Calculated properties

Mn7(PO4)6 [P-1] / r2SCAN / largest site-resolved magnetic moment 4.26 μ_B / magnetization 0.00 T / lowest energy among non-FM spin configurations, referenced to FM -4 meV per magnetic atom
Co7Ni2 [Cmcm] / r2SCAN / largest site-resolved magnetic moment 1.92 μ_B / magnetization 1.68 T / absolute DOS spin polarization at EF 66 % / lowest energy among non-FM spin configurations, referenced to FM 128 meV per magnetic atom
SrCuMg14O16 [Pmmm] / r2SCAN+U / largest site-resolved magnetic moment 0.67 μ_B / magnetization 0.00 T / lowest energy among non-FM spin configurations, referenced to FM -25 meV per magnetic atom
TmCrB4 [Pbam] / r2SCAN (remark: 4f moments left out) / largest site-resolved magnetic moment 1.56 μ_B / magnetization 0.00 T / absolute DOS spin polarization at EF 0.00 % / lowest energy among non-FM spin configurations, referenced to FM -205 meV per magnetic atom
Nb4VO12 [P1] / r2SCAN+U (remark: the magnetic order is undecided) / largest site-resolved magnetic moment 0.76 μ_B / magnetization 0.05 T / lowest energy among non-FM spin configurations, referenced to FM 0.0 meV per magnetic atom
V6O13 [C2/m] / r2SCAN (remark: the magnetic order is undecided) / largest site-resolved magnetic moment 0.75 μ_B / magnetization 0.22 T / absolute DOS spin polarization at EF 100 % / lowest energy among non-FM spin configurations, referenced to FM 1 meV per magnetic atom
CoS2 [Pa-3] / r2SCAN / largest site-resolved magnetic moment 1.05 μ_B / magnetization 0.28 T / lowest energy among non-FM spin configurations, referenced to FM 69 meV per magnetic atom [experiment: ordered moment = 0.882 μB (pyrite type, single crystal, for Co, 20 K, unpolarised neutron diffraction), saturation moment per atom = 0.27 μB (pyrite)]
Cr6O11 [P-1] / r2SCAN+U / largest site-resolved magnetic moment 2.17 μ_B / magnetization 1.00 T / absolute DOS spin polarization at EF 100 % / lowest energy among non-FM spin configurations, referenced to FM 21 meV per magnetic atom
BaSrMn2O6 [P6_3/mmc] / r2SCAN+U / largest site-resolved magnetic moment 2.54 μ_B / magnetization 0.00 T / lowest energy among non-FM spin configurations, referenced to FM -60 meV per magnetic atom
Cu3Au-type Ni3In / r2SCAN / largest site-resolved magnetic moment 0.36 μ_B / magnetization 0.21 T / absolute DOS spin polarization at EF 65 % / lowest energy among non-FM spin configurations, referenced to FM 25 meV per magnetic atom
Er3TlS [Pnma] / r2SCAN (remark: 4f moments left out; the magnetic order is undecided) / largest site-resolved magnetic moment 0.08 μ_B / magnetization 0.07 T / absolute DOS spin polarization at EF 6 %
Ti3Bi2 [P4/nmm] / r2SCAN / largest site-resolved magnetic moment 1.01 μ_B / magnetization 0.00 T / absolute DOS spin polarization at EF 0.00 % / lowest energy among non-FM spin configurations, referenced to FM -27 meV per magnetic atom
CaV2(PO4)2F2 [C2] / r2SCAN+U / largest site-resolved magnetic moment 1.51 μ_B / magnetization 0.00 T / lowest energy among non-FM spin configurations, referenced to FM -3 meV per magnetic atom
Gd2ScNbO7 [Imma] / r2SCAN / largest site-resolved magnetic moment 6.86 μ_B / magnetization 0.00 T / lowest energy among non-FM spin configurations, referenced to FM -2 meV per magnetic atom
Li3CuFe2O6 [C2/m] / r2SCAN+U / largest site-resolved magnetic moment 3.98 μ_B / magnetization 0.00 T / lowest energy among non-FM spin configurations, referenced to FM -7 meV per magnetic atom
NbVCo [Cmcm] / r2SCAN (remark: the magnetic order is undecided) / largest site-resolved magnetic moment 0.48 μ_B / magnetization 0.00 T / absolute DOS spin polarization at EF 0.00 % / lowest energy among non-FM spin configurations, referenced to FM -1 meV per magnetic atom